Simulation summary

r2SCAN+rVV10 run on shorted PbTiO3-based FeCAP (P4mm phase, (001) orientation) with Pt(001) electrodes, 21 cation planes thick, ending in TiO2, fcc Pt strained to fit the film, abrupt single-domain model (remark: the same calculation in HSE06 missed its lab check) finished: electron injection barrier at the electrode from which the polarization points away = 0.89 eV, n-type Schottky barrier with polarisation pointing towards the interface = 0.43 eV, depth of the valence-band maximum below the electrode Fermi level (P away from the interface) = 1.14 eV, hole injection barrier at the electrode to which the polarization points = 1.61 eV
LDA on r2SCAN+rVV10 geometries run on (001)-oriented polar orthorhombic Hf0.5Zr0.5O2 (space group Pca2_1) between short-circuited (110)-oriented molybdenum electrodes, 8 cation layers, chemically ordered alloy, -1% biaxial epitaxial strain, body-centered cubic Mo strained into lattice match with the film, sharp-interface monodomain model, P relative to Fm-3m fluorite (remark: the same calculation in HSE06 missed its lab check) finished: electron injection barrier at the electrode from which the polarization points away = 1.59 eV, n-type Schottky barrier with polarisation pointing towards the interface = 1.59 eV, depth of the valence-band maximum below the electrode Fermi level (P away from the interface) = 2.42 eV, hole injection barrier at the electrode to which the polarization points = 2.42 eV
PBEsol with a finer k-mesh on r2SCAN+rVV10 geometries run on MFM capacitor at V = 0 (film: Pca21 HfO2 (001), both electrodes: VN (111) with V termination), single-domain slab with 8 cation planes, rock-salt-structured VN strained to match it, abrupt contacts, P = 0 for cubic fluorite (remark: the same calculation in HSE06 missed its lab check) finished: electron injection barrier at the electrode from which the polarization points away = 1.30 eV, n-type Schottky barrier with polarisation pointing towards the interface = 1.61 eV, depth of the valence-band maximum below the electrode Fermi level (P away from the interface) = 3.11 eV, hole injection barrier at the electrode to which the polarization points = 2.80 eV
LDA on r2SCAN+rVV10 geometries run on shorted BaTiO3-based FeCAP (P4mm phase, (001) orientation) with Ag(001) electrodes, 17 cation planes thick, ending in BaO, fcc Ag strained to fit the film, abrupt single-domain model (remark: the same calculation in HSE06 missed its lab check; sensitive to the k-mesh) finished: electron injection barrier at the electrode from which the polarization points away = 1.04 eV, n-type Schottky barrier with polarisation pointing towards the interface = 0.32 eV, depth of the valence-band maximum below the electrode Fermi level (P away from the interface) = 0.72 eV, hole injection barrier at the electrode to which the polarization points = 1.44 eV
RPBE on r2SCAN+rVV10 geometries run on a shorted capacitor of polar (Pca21) ZrO2 (001) between Rh(111) electrodes, 8 cation planes thick, fcc Rh strained to fit the film, abrupt single-domain model, polarization counted from cubic fluorite (remark: the same calculation in HSE06 missed its lab check) finished: electron injection barrier at the electrode from which the polarization points away = 1.81 eV, n-type Schottky barrier with polarisation pointing towards the interface = 2.16 eV, depth of the valence-band maximum below the electrode Fermi level (P away from the interface) = 2.14 eV, hole injection barrier at the electrode to which the polarization points = 1.79 eV
HSE06 band edges on the r2SCAN+rVV10 line-up run on (111)-oriented polar orthorhombic Hf0.5Zr0.5O2 (space group Pca2_1) between short-circuited (0001)-oriented ruthenium electrodes, film thickness 8 cation planes, ordered cation arrangement, misfit strain taken up by hcp Ru, sharp interfaces, no domain walls, P measured from cubic fluorite (remark: this method missed its lab check) finished: electron injection barrier at the electrode from which the polarization points away = 2.25 eV, n-type Schottky barrier with polarisation pointing towards the interface = 2.47 eV, depth of the valence-band maximum below the electrode Fermi level (P away from the interface) = 3.50 eV, hole injection barrier at the electrode to which the polarization points = 3.27 eV
self-consistent HSE06 on r2SCAN+rVV10 geometries run on (001)-oriented polar orthorhombic HfO2 (space group Pca2_1) between short-circuited (111)-oriented iridium electrodes, 8-cation-layer monodomain film, abrupt interfaces, face-centered cubic iridium strained to match, cubic fluorite as the polarization reference (remark: the same calculation in HSE06 missed its lab check; the electrode is strained by up to 6.4%; a hybrid is unreliable in the metal) finished: electron injection barrier at the electrode from which the polarization points away = 3.48 eV, n-type Schottky barrier with polarisation pointing towards the interface = 3.46 eV, depth of the valence-band maximum below the electrode Fermi level (P away from the interface) = 2.66 eV, hole injection barrier at the electrode to which the polarization points = 2.67 eV
PBEsol on r2SCAN+rVV10 geometries run on (001)-oriented polar orthorhombic HfO2 (space group Pca2_1) between short-circuited (0001)-oriented hafnium electrodes, abrupt-interface single-domain slab with 8 cation planes, film lattice imposed in plane on hcp Hf, zero of polarization at cubic fluorite (remark: the same calculation in HSE06 missed its lab check; the electrode is strained by up to 5.6%) finished: electron injection barrier at the electrode from which the polarization points away = 1.05 eV, n-type Schottky barrier with polarisation pointing towards the interface = 1.46 eV, depth of the valence-band maximum below the electrode Fermi level (P away from the interface) = 3.36 eV, hole injection barrier at the electrode to which the polarization points = 2.95 eV